AcAg2BSe4 (space group I222, no. 23) | SevenNet-0 (machine-learned potential) | Hill-averaged shear modulus G_H: 17.71 GPa | E_VRH: 47.73 GPa | largest normal-mode wavenumber at the simulation cell's Brillouin-zone center: 517.0 1/cm | Voigt-Reuss-Hill Poisson ratio ν_VRH: 0.348 | longitudinal sound velocity v_l (polycrystalline): 3.331 km s⁻¹ | v_t (polycrystal): 1.609 km s⁻¹
PdCuIn4 (space group I422, no. 97) | PET-OMat-S (machine-learned potential) | Hill-averaged shear modulus G_H: 13.08 GPa | E_VRH: 36.81 GPa | c11: 88.49 GPa | c12: 55.97 GPa | c13: 54.93 GPa | c33: 85.07 GPa
In5NSb4 (space group I-4, no. 82) | DFT-PBEsol | Hill-averaged shear modulus G_H: 22.42 GPa | E_VRH: 58.88 GPa | c11: 77.00 GPa | c12: 36.56 GPa | c13: 43.26 GPa | c33: 72.99 GPa
Cd5S3Te2 (space group Imm2, no. 44) | PET-OMat-S (machine-learned potential) | Hill-averaged shear modulus G_H: 16.52 GPa | E_VRH: 44.04 GPa | Voigt-Reuss-Hill Poisson ratio ν_VRH: 0.333 | longitudinal sound velocity v_l (polycrystalline): 3.602 km s⁻¹ | v_t (polycrystal): 1.802 km s⁻¹ | Debye characteristic temperature from elastic data: 194.1 K
MgCdSe2 (space group P-4m2) | DFT-PBEsol | Hill-averaged shear modulus G_H: 15.09 GPa | E_VRH: 41.13 GPa | largest normal-mode wavenumber at the simulation cell's Brillouin-zone center: 285.7 1/cm | energy relative to the composition-weighted average of MgSe and CdSe in their F-43m forms: 1.970 meV atom⁻¹ | Voigt-Reuss-Hill Poisson ratio ν_VRH: 0.363 | longitudinal sound velocity v_l (polycrystalline): 3.944 km s⁻¹
BiAuTe2 (space group R-3m, no. 166) | PET-OMat-S (machine-learned potential) | Hill-averaged shear modulus G_H: 9.19 GPa | E_VRH: 25.36 GPa | c11: 39.51 GPa | c12: 20.81 GPa | c13: 36.03 GPa | c33: 103.1 GPa
Ga4AlSb4As (space group I-4m2, no. 119) | MACE-MPA-0 (machine-learned potential) | Hill-averaged shear modulus G_H: 26.27 GPa | E_VRH: 67.26 GPa | c11: 92.05 GPa | c12: 20.36 GPa | c13: 40.40 GPa | c33: 72.44 GPa
Sn4TeSeS6 (space group R3m, no. 160) | optPBE-vdW | Hill-averaged shear modulus G_H: 21.71 GPa | E_VRH: 54.41 GPa | largest normal-mode wavenumber at the simulation cell's Brillouin-zone center: 284.3 1/cm | energy relative to the composition-weighted average of Sn2SeS3 and Sn2TeS3 in their R-3m forms: 3.518 meV atom⁻¹ | Voigt-Reuss-Hill Poisson ratio ν_VRH: 0.253 | longitudinal sound velocity v_l (polycrystalline): 3.775 km s⁻¹
AgCuIn4 (space group P4/mmm, no. 123) | MACE-MPA-0 (machine-learned potential) | Hill-averaged shear modulus G_H: 16.34 GPa | E_VRH: 44.13 GPa | c11: 72.12 GPa | c12: 38.20 GPa | c13: 38.89 GPa | c33: 66.14 GPa
CsCdCuSe2 (space group Cmme) | PET-OMat-S (machine-learned potential) | Hill-averaged shear modulus G_H: 6.14 GPa | E_VRH: 16.31 GPa | Voigt-Reuss-Hill Poisson ratio ν_VRH: 0.329 | longitudinal sound velocity v_l (polycrystalline): 2.204 km s⁻¹ | v_t (polycrystal): 1.113 km s⁻¹ | Debye characteristic temperature from elastic data: 117.9 K
Pb3SnTi2O9 (space group P4mm, no. 99) | MACE-MPA-0 (machine-learned potential) | Hill-averaged shear modulus G_H: 33.55 GPa | E_VRH: 86.68 GPa | c11: 168.2 GPa | c12: 86.16 GPa | c13: 49.75 GPa | c33: 54.34 GPa
CaInF6 (space group Fm-3m) | PET-MAD-S 1.6 (machine-learned potential) | Hill-averaged shear modulus G_H: 19.00 GPa | E_VRH: 51.20 GPa | c11: 135.3 GPa | c12: 16.23 GPa | c44: 6.58 GPa | Voigt-Reuss-Hill Poisson ratio ν_VRH: 0.347
Cd2MgS2Te (space group I-4m2, no. 119) | DFT-PBEsol | Hill-averaged shear modulus G_H: 15.74 GPa | E_VRH: 42.88 GPa | c11: 82.58 GPa | c12: 34.96 GPa | c13: 45.64 GPa
Ba4PbO5 (space group I4) | DFT-PBEsol | Hill-averaged shear modulus G_H: 38.28 GPa | E_VRH: 97.37 GPa | c11: 129.1 GPa | c12: 46.00 GPa | c13: 41.69 GPa
CsIF6 (space group R-3m, no. 166) | DFT-PBEsol | Hill-averaged shear modulus G_H: 2.87 GPa | E_VRH: 7.72 GPa | c11: 14.37 GPa | c12: 6.42 GPa | c13: 4.92 GPa
Zn2GeSiSb2As2 (space group C2, no. 5) | MACE-MPA-0 (machine-learned potential) | Hill-averaged shear modulus G_H: 21.93 GPa | E_VRH: 58.07 GPa | largest normal-mode wavenumber at the simulation cell's Brillouin-zone center: 319.0 1/cm | energy relative to the composition-weighted average of Zn2GeSiAs4 and Zn2GeSiSb4 in their I-4 forms: 24.09 meV atom⁻¹ | Voigt-Reuss-Hill Poisson ratio ν_VRH: 0.324 | longitudinal sound velocity v_l (polycrystalline): 4.090 km s⁻¹